Relaxed structures from a DFT study of interstitial Na at the threading mixed (a+c) dislocation in GaN (P63mc)

They can include metastable forms and reference structures, such as a clean host or a free molecule. Learned potentials proposed many of the starting structures, and made any amorphous part.

The defect in the dipole's cell (Ga336N336Na, charge +1), relaxed in r2SCAN:
673
Lattice="19.2073 -19.3712 2.4399 18.9034 19.3712 -3.2153 0 0 10.3674" pbc="T T T"
N 13.811 11.993 -2.008
N 21.741 9.209 -1.766
N 17.036 11.953 -1.798
N 23.376 11.99 -1.781
N 20.227 11.969 -1.725
N 15.704 14.773 -1.721
N 18.842 14.748 -1.608
N 21.988 14.756 -1.61
Ga 28.053 7.451 -1.527
Ga 13.73 10.102 -1.473
Ga 26.471 10.163 -1.377
N 20.675 17.536 -1.4
N 17.504 17.561 -1.394
Ga 15.321 7.258 -1.345
Ga 26.619 4.727 -1.157
Ga 24.925 7.427 -1.213
Ga 16.945 10.081 -1.221
Ga 23.328 10.156 -1.173
Ga 15.442 12.89 -1.214
Ga 24.972 12.916 -1.177
Ga 18.57 7.331 -1.122
Ga 21.772 7.385 -1.084
Ga 20.154 10.119 -1.122
Ga 18.648 12.881 -1.076
Ga 21.825 12.903 -1.064
Ga 23.499 4.661 -0.961
Ga 20.331 4.609 -0.921
Ga 17.301 15.684 -0.935
Ga 20.446 15.672 -0.899
Ga 28.587 2.105 -0.84
Ga 22.266 1.877 -0.668
Ga 25.408 1.958 -0.745
Ga 19.133 18.452 -0.679
Ga 35.362 0.964 -0.611
Ga 32.208 1.247 -0.648
Ga 19.117 1.824 -0.643
Ga 30.294 -0.504 -0.532
N 32.58 4.773 -0.399
N 7.097 4.656 -0.267
Ga 28.924 -3.267 -0.051
Ga 12.848 0.541 -0.128
Ga 34.178 3.771 -0.127
N 10.369 4.585 -0.091
Ga 9.892 0.847 0.04
N 8.879 7.417 -0.041
Ga 3.595 0.926 0.069
Ga 6.751 0.92 0.053
N 29.555 4.81 0.234
N 10.551 10.234 0.154
Ga 16.77 -3.803 0.295
Ga 5.462 3.705 0.275
Ga 8.667 3.673 0.347
N 12.134 7.321 0.262
N 13.74 4.398 0.432
N 27.989 7.476 0.413
N 31.728 -4.49 0.493
Ga 7.223 6.483 0.466
N 13.775 10.104 0.499
Ga 11.937 3.575 0.576
N 15.354 7.25 0.627
N 26.423 10.186 0.566
N 12.205 -4.776 0.716
Ga 31.192 4.106 0.679
Ga 10.436 6.417 0.669
N 24.9 7.422 0.732
N 16.954 10.096 0.744
Ga 15.397 -6.595 0.816
N 26.591 4.701 0.785
N 18.582 7.317 0.84
N 20.144 10.127 0.833
N 23.3 10.167 0.777
N 15.439 12.933 0.759
N 24.922 12.95 0.771
N 10.656 -7.442 0.874
Ga 31.402 -6.342 0.925
N 17.127 4.492 0.929
Ga 29.614 6.615 0.86
N 21.768 7.376 0.868
Ga 12.096 9.189 0.93
N 18.627 12.907 0.883
N 21.789 12.929 0.889
N 20.353 4.579 1.037
N 23.506 4.637 0.989
Ga 28.034 9.277 1.048
N 17.26 15.725 1.022
N 33.511 -1.71 1.071
N 28.641 2.022 1.112
Ga 13.687 6.277 1.055
N 20.398 15.709 1.054
N 7.574 -7.389 1.234
Ga 13.845 -4.063 1.175
N 25.437 1.92 1.21
Ga 13.814 11.909 1.211
Ga 12.286 -6.587 1.324
N 9.244 -4.667 1.266
Ga 33.375 -3.65 1.321
N 32.255 1.348 1.302
N 15.993 1.643 1.341
N 19.143 1.781 1.314
N 22.294 1.845 1.288
Ga 26.511 6.543 1.293
Ga 15.331 9.118 1.25
Ga 24.9 9.251 1.338
N 19.087 18.494 1.275
N 30.306 -0.554 1.393
N 35.378 1.005 1.35
Ga 28.195 3.857 1.368
Ga 16.975 6.377 1.424
Ga 18.552 9.177 1.437
Ga 17.014 11.944 1.423
Ga 10.707 -9.243 1.486
N 6.197 -4.608 1.505
N 27.207 -0.726 1.488
Ga 23.378 6.489 1.508
Ga 21.746 9.221 1.466
Ga 20.213 11.963 1.504
Ga 23.378 11.989 1.454
Ga 15.662 14.771 1.529
N 11.206 -1.984 1.559
N 21.024 -0.957 1.619
N 24.153 -0.898 1.557
Ga 15.581 3.514 1.577
Ga 25.116 3.769 1.649
Ga 20.205 6.443 1.552
Ga 18.813 14.731 1.623
Ga 21.967 14.744 1.623
N 8.078 -1.845 1.69
N 14.748 -1.364 1.69
N 17.868 -1.054 1.699
Ga 18.799 3.648 1.734
Ga 21.983 3.706 1.746
Ga 9.185 -6.504 1.776
Ga 10.844 -3.822 1.846
N 29.008 -3.331 1.778
N 4.929 -1.827 1.777
Ga 35.183 -0.877 1.787
N 12.826 0.575 1.801
N 34.151 3.853 1.809
Ga 17.491 17.537 1.836
Ga 20.652 17.517 1.829
N 22.94 -3.702 1.881
N 26.06 -3.644 1.861
Ga 32.157 -0.508 1.862
Ga 27.086 1.132 1.927
N 19.825 -3.749 1.983
N 3.619 0.949 2.023
N 6.776 0.948 2.006
N 9.906 0.891 1.991
Ga 20.771 0.916 2.045
Ga 23.921 0.974 1.992
Ga 30.373 1.544 1.998
N 23.085 -14.719 2.131
N 24.798 -6.46 2.126
Ga 7.796 -3.704 2.141
Ga 17.645 0.832 2.086
Ga 33.881 2.005 2.128
N 19.912 -14.727 2.195
N 23.27 -9.23 2.245
N 21.607 -6.493 2.155
N 16.747 -3.885 2.23
Na 31.076 -2.893 2.209
Ga 28.817 -1.493 2.193
Ga 14.647 0.579 2.241
N 5.488 3.73 2.233
N 21.638 -11.985 2.265
N 24.841 -11.96 2.256
N 20.093 -9.257 2.341
N 26.498 -9.184 2.319
N 18.464 -6.547 2.347
N 28.062 -6.375 2.288
Ga 4.682 -3.687 2.274
Ga 22.644 -1.832 2.325
Ga 25.769 -1.76 2.272
N 8.699 3.71 2.309
N 16.792 -14.672 2.38
N 18.481 -11.98 2.422
Ga 19.509 -1.884 2.406
Ga 12.875 -1.397 2.399
Ga 9.719 -0.996 2.389
N 7.249 6.504 2.427
Ga 19.638 -18.45 2.546
Ga 16.367 -2.04 2.515
Ga 3.387 -0.917 2.511
Ga 6.548 -0.922 2.464
N 11.97 3.607 2.535
N 31.059 3.736 2.487
N 16.94 -9.268 2.602
Ga 21.428 -4.629 2.646
Ga 24.552 -4.585 2.589
Ga 27.751 -4.461 2.611
N 10.473 6.441 2.635
Ga 21.494 -15.681 2.733
N 15.344 -11.947 2.736
Ga 11.569 1.707 2.722
Ga 8.399 1.828 2.738
Ga 2.071 1.851 2.75
Ga 5.235 1.86 2.726
Ga 18.352 -15.682 2.842
Ga 23.222 -7.376 2.812
N 15.339 -6.567 2.754
Ga 18.357 -4.693 2.83
N 29.555 6.536 2.797
Ga 20.072 -12.924 2.938
Ga 23.235 -12.902 2.855
Ga 21.698 -10.158 2.926
Ga 24.881 -10.116 2.907
Ga 20.077 -7.42 2.925
Ga 26.439 -7.308 2.871
N 31.462 -6.386 2.898
Ga 32.674 4.663 2.851
N 12.133 9.201 2.903
N 13.795 -9.247 2.995
N 13.725 -3.777 2.992
Ga 7.115 4.627 2.955
N 13.743 6.296 3.033
N 27.985 9.242 2.988
Ga 18.554 -10.173 3.104
Ga 28.096 -10.093 3.059
Ga 10.369 4.539 3.121
Ga 16.947 -12.896 3.168
N 12.216 -11.9 3.181
Ga 16.964 -7.451 3.216
Ga 29.705 -7.255 3.218
N 26.458 6.492 3.236
Ga 8.863 7.397 3.175
N 15.351 9.138 3.218
N 13.793 11.996 3.18
N 12.223 -6.529 3.263
Ga 15.307 -4.73 3.313
N 33.297 -3.579 3.3
N 28.099 3.748 3.309
N 24.873 9.232 3.283
Ga 15.419 -10.153 3.432
N 10.65 -9.209 3.427
N 16.998 6.365 3.388
N 18.562 9.178 3.396
N 21.739 9.21 3.418
Ga 10.506 10.214 3.363
N 17.023 11.965 3.386
N 23.373 11.991 3.403
N 15.535 3.52 3.521
Ga 29.7 4.747 3.482
N 20.196 6.421 3.507
N 23.349 6.454 3.457
Ga 12.089 7.295 3.471
N 20.221 11.972 3.46
N 15.62 14.811 3.487
Ga 13.842 -12.807 3.577
N 25.062 3.704 3.594
N 18.818 14.754 3.578
N 21.979 14.758 3.575
Ga 13.844 -7.452 3.656
N 9.122 -6.462 3.719
N 35.146 -0.836 3.741
N 18.766 3.618 3.692
N 21.942 3.662 3.699
Ga 13.762 4.411 3.662
Ga 28.052 7.45 3.657
Ga 13.726 10.105 3.719
N 10.745 -3.736 3.781
N 32.089 -0.638 3.804
Ga 15.32 7.26 3.841
Ga 26.471 10.163 3.806
N 20.67 17.537 3.784
N 17.494 17.565 3.792
Ga 12.277 -10.111 3.854
Ga 31.997 -4.833 3.882
N 23.876 0.917 3.947
N 27.056 1.029 3.884
N 30.303 1.352 3.928
Ga 12.356 -4.729 3.964
N 17.602 0.789 4.035
N 20.726 0.865 3.998
Ga 26.62 4.724 4.028
Ga 24.925 7.427 3.971
Ga 16.94 10.089 3.962
Ga 23.327 10.156 4.011
Ga 15.423 12.912 3.968
Ga 24.971 12.916 4.007
Ga 10.723 -7.419 4.119
N 7.726 -3.652 4.085
N 33.853 2.06 4.076
Ga 17.086 4.543 4.144
Ga 18.569 7.334 4.062
Ga 21.772 7.386 4.1
Ga 20.151 10.122 4.062
Ga 18.639 12.885 4.109
Ga 21.822 12.904 4.12
N 4.624 -3.645 4.223
N 25.761 -1.817 4.229
N 28.893 -1.662 4.153
N 14.609 0.55 4.173
Ga 23.501 4.658 4.224
Ga 17.259 15.688 4.246
N 22.608 -1.885 4.278
Ga 33.518 -1.737 4.298
N 12.821 -1.322 4.334
N 9.659 -0.942 4.348
Ga 20.332 4.609 4.263
Ga 20.433 15.673 4.284
N 19.464 -1.941 4.36
N 6.488 -0.874 4.419
Ga 25.417 1.947 4.443
Ga 28.59 2.1 4.351
N 19.658 -18.423 4.502
Ga 7.601 -7.386 4.476
Ga 9.274 -4.691 4.511
N 24.54 -4.628 4.545
N 16.367 -2.12 4.464
N 3.333 -0.875 4.465
Ga 19.119 1.824 4.541
Ga 22.27 1.876 4.517
Ga 19.126 18.452 4.506
N 21.384 -4.674 4.595
N 27.762 -4.544 4.576
Ga 30.292 -0.497 4.638
Ga 35.366 0.962 4.577
Ga 32.219 1.227 4.573
Ga 15.974 1.716 4.565
N 21.511 -15.659 4.687
Ga 6.19 -4.621 4.743
N 11.506 1.795 4.68
N 2.021 1.89 4.702
N 5.19 1.902 4.68
N 8.359 1.879 4.694
N 18.355 -15.653 4.792
N 23.245 -12.885 4.809
N 23.203 -7.393 4.767
N 26.448 -7.329 4.837
N 18.28 -4.754 4.773
Ga 11.154 -2.072 4.794
Ga 21.008 -0.919 4.849
Ga 24.147 -0.866 4.792
Ga 27.248 -0.732 4.754
N 32.573 4.765 4.784
N 20.064 -12.909 4.887
N 21.684 -10.156 4.876
N 24.89 -10.112 4.865
N 20.031 -7.442 4.872
Ga 8.047 -1.878 4.918
Ga 14.722 -1.285 4.93
Ga 17.852 -0.994 4.923
N 7.097 4.656 4.917
N 18.518 -10.174 5.048
N 28.129 -10.089 5.027
Ga 4.902 -1.848 5.006
N 16.916 -12.875 5.109
Ga 22.931 -3.671 5.114
Ga 26.068 -3.61 5.09
Ga 12.848 0.541 5.056
Ga 34.176 3.769 5.059
N 10.369 4.587 5.093
N 8.88 7.418 5.144
N 16.893 -7.486 5.158
N 29.758 -7.249 5.193
N 15.188 -4.824 5.248
Ga 19.816 -3.712 5.218
Ga 29.072 -3.332 5.216
Ga 9.892 0.848 5.223
Ga 6.752 0.92 5.237
Ga 18.119 -17.515 5.259
Ga 3.596 0.926 5.253
N 10.553 10.24 5.339
Ga 19.966 -14.76 5.43
Ga 23.121 -14.745 5.361
N 15.36 -10.177 5.373
Ga 21.604 -6.467 5.386
Ga 24.779 -6.431 5.352
N 29.556 4.804 5.42
N 12.135 7.326 5.446
N 13.766 -12.866 5.517
Ga 21.667 -11.993 5.499
Ga 24.848 -11.968 5.482
Ga 23.273 -9.217 5.475
Ga 26.479 -9.178 5.541
Ga 28.023 -6.363 5.505
Ga 16.771 -3.803 5.479
Ga 5.462 3.706 5.459
Ga 8.668 3.673 5.53
Ga 16.869 -14.717 5.622
Ga 20.117 -9.247 5.578
N 13.767 -7.49 5.596
Ga 18.484 -6.519 5.588
N 31.672 -4.512 5.649
N 13.741 4.4 5.616
N 27.989 7.474 5.596
Ga 18.532 -11.996 5.662
Ga 7.224 6.484 5.65
N 13.769 10.129 5.689
N 26.423 10.185 5.75
N 12.213 -10.146 5.792
Ga 16.985 -9.279 5.844
Ga 11.937 3.576 5.76
N 15.351 7.257 5.811
N 12.205 -4.776 5.9
Ga 31.189 4.09 5.873
Ga 10.437 6.42 5.852
N 24.9 7.422 5.916
N 16.954 10.097 5.926
N 15.443 12.934 5.937
Ga 15.405 -11.988 5.979
Ga 15.397 -6.595 5.999
N 26.592 4.7 5.969
Ga 29.615 6.611 6.044
N 18.582 7.318 6.023
N 20.144 10.127 6.017
N 23.3 10.167 5.96
N 24.922 12.95 5.955
N 10.655 -7.442 6.058
Ga 31.366 -6.349 6.139
N 17.126 4.494 6.113
N 21.769 7.375 6.052
Ga 12.098 9.197 6.114
N 18.627 12.908 6.068
N 21.79 12.928 6.073
Ga 13.851 -9.278 6.24
N 33.501 -1.705 6.25
N 20.355 4.579 6.221
N 23.509 4.634 6.173
Ga 13.687 6.28 6.238
Ga 28.034 9.276 6.232
N 17.256 15.727 6.202
N 20.397 15.709 6.237
N 28.639 2.024 6.296
Ga 12.283 -11.939 6.425
N 7.573 -7.389 6.418
N 9.242 -4.667 6.45
Ga 13.845 -4.064 6.358
N 25.448 1.909 6.396
Ga 15.326 9.13 6.432
Ga 13.799 11.959 6.392
Ga 12.286 -6.587 6.507
N 35.38 1.005 6.533
N 32.257 1.297 6.508
N 15.994 1.644 6.525
N 19.144 1.781 6.498
N 22.298 1.843 6.472
Ga 26.511 6.541 6.477
Ga 24.901 9.251 6.521
N 19.085 18.493 6.459
Ga 33.218 -3.606 6.555
N 30.278 -0.506 6.556
Ga 28.193 3.853 6.555
Ga 16.974 6.38 6.607
Ga 18.551 9.178 6.62
Ga 21.746 9.22 6.65
Ga 17.012 11.945 6.604
Ga 23.378 11.989 6.638
Ga 10.707 -9.243 6.67
N 6.194 -4.608 6.689
N 11.206 -1.984 6.743
N 24.169 -0.903 6.743
N 27.264 -0.768 6.688
Ga 20.205 6.443 6.735
Ga 23.379 6.487 6.692
Ga 20.213 11.963 6.687
Ga 15.649 14.764 6.682
N 21.031 -0.958 6.803
Ga 15.581 3.515 6.76
Ga 25.12 3.761 6.831
Ga 18.809 14.734 6.801
Ga 21.966 14.744 6.806
N 8.077 -1.845 6.874
N 14.75 -1.363 6.874
N 17.871 -1.054 6.883
Ga 18.8 3.649 6.917
Ga 21.985 3.704 6.929
Ga 9.184 -6.505 6.96
Ga 10.844 -3.822 7.03
N 26.092 -3.649 7.04
N 4.927 -1.828 6.961
Ga 35.166 -0.876 6.971
N 12.827 0.575 6.984
N 34.15 3.845 6.991
Ga 17.485 17.536 7.014
Ga 20.65 17.516 7.011
N 22.952 -3.703 7.065
N 29.18 -3.402 7.055
Ga 32.091 -0.626 7.069
Ga 27.102 1.1 7.102
N 18.067 -17.468 7.212
N 19.829 -3.749 7.166
N 3.619 0.948 7.207
N 6.775 0.948 7.19
N 9.906 0.891 7.174
Ga 20.774 0.915 7.228
Ga 23.927 0.97 7.175
Ga 30.364 1.489 7.169
N 23.085 -14.719 7.315
N 21.609 -6.493 7.338
N 24.802 -6.46 7.31
Ga 7.795 -3.704 7.324
Ga 17.647 0.832 7.269
Ga 33.869 1.99 7.307
N 19.912 -14.728 7.379
N 21.638 -11.985 7.449
N 24.841 -11.96 7.44
N 23.271 -9.229 7.428
N 16.749 -3.884 7.414
Ga 28.929 -1.568 7.386
Ga 14.647 0.579 7.425
N 5.488 3.73 7.416
N 20.093 -9.257 7.525
N 26.498 -9.185 7.503
N 18.465 -6.547 7.53
N 28.065 -6.389 7.468
Ga 4.677 -3.687 7.457
Ga 22.654 -1.832 7.507
Ga 25.797 -1.766 7.453
N 8.7 3.71 7.493
N 16.79 -14.674 7.564
N 18.48 -11.981 7.606
Ga 19.513 -1.885 7.589
Ga 12.876 -1.397 7.583
Ga 9.719 -0.996 7.573
Ga 6.547 -0.923 7.648
N 7.25 6.505 7.611
Ga 19.639 -18.45 7.731
Ga 16.369 -2.04 7.699
Ga 3.384 -0.917 7.695
N 11.97 3.607 7.718
N 31.067 3.743 7.683
N 16.939 -9.269 7.785
Ga 21.435 -4.628 7.829
Ga 24.57 -4.583 7.768
Ga 27.786 -4.47 7.778
N 10.474 6.442 7.819
Ga 21.494 -15.681 7.917
N 15.342 -11.95 7.92
N 15.339 -6.567 7.937
Ga 11.569 1.706 7.906
Ga 2.07 1.85 7.933
Ga 8.399 1.827 7.921
Ga 5.234 1.86 7.909
Ga 18.352 -15.683 8.027
Ga 23.235 -12.902 8.039
Ga 23.224 -7.375 7.996
Ga 18.359 -4.693 8.014
Ga 32.68 4.668 8.033
N 29.555 6.539 7.98
Ga 20.071 -12.924 8.122
Ga 21.698 -10.157 8.109
Ga 24.881 -10.116 8.09
Ga 20.078 -7.419 8.109
Ga 26.441 -7.309 8.056
N 31.444 -6.332 8.107
Ga 7.115 4.628 8.139
N 12.133 9.202 8.087
Ga 28.098 -10.091 8.242
N 13.795 -9.248 8.179
N 13.725 -3.777 8.175
N 13.743 6.295 8.216
N 27.985 9.242 8.171
Ga 18.554 -10.173 8.287
Ga 10.369 4.539 8.305
Ga 16.946 -12.898 8.352
N 12.215 -11.902 8.364
Ga 16.964 -7.452 8.399
Ga 29.703 -7.246 8.406
N 12.223 -6.529 8.446
N 26.458 6.494 8.42
Ga 8.863 7.398 8.359
N 15.354 9.135 8.4
Ga 15.309 -4.73 8.496
N 33.303 -3.555 8.519
N 28.099 3.754 8.494
N 24.873 9.232 8.466
Ga 10.508 10.218 8.546
Ga 15.418 -10.155 8.615
N 10.65 -9.209 8.611
N 16.999 6.364 8.571
N 23.348 6.455 8.64
N 18.566 9.174 8.579
N 15.535 3.52 8.704
Ga 29.702 4.749 8.662
N 20.197 6.42 8.691
Ga 12.089 7.295 8.654
Ga 13.839 -12.812 8.76
Ga 13.845 -7.453 8.84
N 25.059 3.71 8.775
Ga 13.762 4.411 8.845
N 9.123 -6.462 8.903
N 35.141 -0.832 8.926
N 18.765 3.618 8.875
N 21.94 3.662 8.882
Ga 12.277 -10.112 9.038
Ga 31.842 -4.655 9.011
N 10.746 -3.736 8.964
N 32.083 -0.62 9.012
Ga 12.357 -4.729 9.147
N 23.871 0.919 9.131
N 27.042 1.049 9.059
N 30.291 1.349 9.111
N 17.6 0.789 9.218
N 20.723 0.865 9.181
Ga 10.723 -7.419 9.303
N 7.726 -3.653 9.269
N 28.852 -1.608 9.336
N 33.856 2.068 9.257
Ga 17.085 4.542 9.327
N 4.623 -3.645 9.406
N 25.746 -1.817 9.412
N 14.608 0.55 9.357
N 19.461 -1.941 9.543
N 22.6 -1.886 9.46
Ga 33.504 -1.738 9.471
N 12.82 -1.322 9.517
N 9.659 -0.942 9.532
N 16.366 -2.12 9.647
N 3.333 -0.875 9.648
N 6.487 -0.874 9.602
N 19.657 -18.423 9.686
Ga 7.601 -7.387 9.66
Ga 9.274 -4.692 9.695
N 24.52 -4.633 9.723
N 27.705 -4.562 9.733
Ga 15.973 1.716 9.749
N 21.376 -4.676 9.778
N 21.511 -15.659 9.87
Ga 6.19 -4.622 9.927
Ga 27.214 -0.698 9.914
N 11.505 1.795 9.863
N 2.021 1.89 9.886
N 5.189 1.901 9.864
N 8.359 1.878 9.877
N 18.355 -15.654 9.976
N 23.246 -12.886 9.993
N 24.89 -10.113 10.049
N 23.201 -7.395 9.95
N 26.448 -7.331 10.023
N 18.277 -4.754 9.956
Ga 11.154 -2.072 9.978
Ga 21.003 -0.919 10.032
Ga 24.135 -0.864 9.973
N 20.064 -12.909 10.071
N 21.684 -10.157 10.06
N 20.03 -7.443 10.056
Ga 8.047 -1.878 10.101
Ga 14.721 -1.285 10.113
Ga 17.85 -0.994 10.106
N 18.517 -10.175 10.232
N 28.131 -10.086 10.21
Ga 4.902 -1.849 10.19
N 16.916 -12.878 10.293
N 16.893 -7.486 10.341
Ga 22.919 -3.671 10.297
Ga 26.033 -3.612 10.276
Ga 18.116 -17.516 10.443
N 29.762 -7.239 10.382
N 15.186 -4.824 10.431
Ga 19.812 -3.712 10.401
Ga 23.121 -14.746 10.544
Ga 24.776 -6.432 10.535
Ga 19.965 -14.761 10.613
N 15.361 -10.176 10.556
Ga 21.602 -6.468 10.57
N 13.77 -12.862 10.699
Ga 21.667 -11.994 10.682
Ga 24.848 -11.968 10.666
Ga 23.273 -9.218 10.658
Ga 26.479 -9.178 10.724
Ga 28.02 -6.357 10.692
Ga 16.866 -14.721 10.804
Ga 18.531 -11.997 10.845
Ga 20.117 -9.248 10.762
N 13.768 -7.49 10.779
Ga 18.483 -6.519 10.771
N 12.213 -10.145 10.976
Ga 16.986 -9.279 11.027
Ga 15.407 -11.986 11.162
Ga 13.852 -9.278 11.423
Ga 12.284 -11.939 11.607
N 18.066 -17.468 12.397
